DFT results

r2SCAN gives GaSb, doped with 10^20.7 cm⁻³ Zn, grown at 700 °C with anion share 0.85 a log₁₀(p/cm⁻³) of 20.70, an acceptor energy level of 0.0106 eV and a log10 of the solubility limit in cm⁻³ of 20.81.